[HISS] CuGeSb (#198): V/N = 19 Å³/atom